DFT results

With r2SCAN + Boltzmann transport with a constant mean free path, we obtain for luberoite (Pt₅Se₄) (at the r2SCAN equilibrium geometry, lattice constants ordered b < a < c) (remark: this method missed its lab check; the bands' parts of the mean Hall coefficient nearly cancel, so unequal scattering could change even its sign) a direction-averaged ordinary low-field Hall coefficient RH at 295 K (negative for electrons) of 2.67 ×10⁻¹⁰ m³/C.
With r2SCAN+rVV10, we obtain for the reaction SiMe3(NMe2) → C5H14NSi* + H* (by C-H scission; SiMe3(NMe2) = (dimethylamino)trimethylsilane) on clean (100) surface of copper (supercell area of 1.01 nm²) (remark: not checked against measurements) a reaction energy before product desorption, relative to the separated reactants of -0.87 eV.
Calculations on the reaction Co(tmeda)Cl2* → Co(CH3N(CH3)CH2CHN(CH3)CH3)Cl2* + H* on Si-terminated CoSi2(111) (tmeda: tetramethylethylenediamine) with rev-vdW-DF2 (remark: this method missed its lab check; the path may rise further; the barrier may be too low, as DFT didn't follow the whole path; only an estimate, as no saddle converged) yield an Ea from the adsorbed reactant of 1.39 eV and a transition-state energy relative to the gas-phase reactant of -0.58 eV.
Calculations on S substituting for Al at the coincidence interface of RuAl(110) with Ti-terminated TiN(111) (A = 1.64 nm² per solute, coincidence lattice of 13:21 surface meshes, azimuthal rotation 11.3°, TiN strained by 1.7% and -1.2%) with DFT-PBEsol (remark: the same calculation in r2SCAN missed its lab check; an idealized interface, with no sites tried inside the TiN; the conductor would break within itself first) yield a free-surface minus interface segregation energy per solute atom (Rice-Wang, negative = embrittling), with the solute on the TiN fracture surface of -0.08 eV.
Calculations on the 30° Shockley partial in GaSb (F-43m) (Burgers vector 1/6⟨112⟩, line along ⟨110⟩, glide plane (111), core structure: Ga core: glide set, with its core atoms paired along the line; Sb core: glide set, unreconstructed, dipole array with cores 21 Å apart) with DFT-r2SCAN (remark: not checked against measurements) yield a prelogarithmic factor Kb²/4π of 0.112 eV/Å and a ΔV/L, averaged over the Ga and Sb cores of 1.9 Å³/Å.
Calculations on CO2 adsorbed on Ru(0001) precovered with 9.8 O per nm² (1.02 nm² cell) with r2SCAN+rVV10//rev-vdW-DF2 (remark: the same calculation in rev-vdW-DF2 missed its lab check on clean surfaces) yield an adsorption energy (negative values indicate binding) of -0.29 eV.
With PBEsol ΔSCF on r2SCAN+rVV10 geometries, we obtain for a surface Si atom (bonded to 4 Ni and Si, and to C of the adsorbate; level with the adsorbate-free surface's top heavy atom) beside reacted MgCp2 (split into C5H5Mg (on Ni) and C5H5 (on Ni and Si)) on bare NiSi(010), in the setting Pnma, whose b is the shortest axis (coverage 0.89 per nm²) (remark: its lab check passed, but had no case like this; the thin slab distorts; the surface is metastable, as it has a lower form; other products may be lower) a Si 2p3/2 core-level binding energy (CLBE, Fermi-level reference, aligned to one measured peak) of 99.74 eV and a ΔEB(Si 2p3/2) relative to the substrate line of -0.02 eV.
Calculations on an O atom (bonded to 3 Zn; to 4 Zn without the defect; 1.79 Å from the defect) at an O vacancy (charge +2; the missing O was bonded to 1 Ga and 2 Zn; nearest metals Zn at 1.9 Å, Ga at 2.1 Å, Zn at 2.6 Å, Zn at 2.8 Å and Zn at 3.3 Å) in amorphous InGaZnO4 with LAK on r2SCAN geometries (remark: such values missed their lab check; a learned potential made the glass) yield an electric quadrupole coupling constant C_Q of the O-17 nucleus of 3.43 MHz.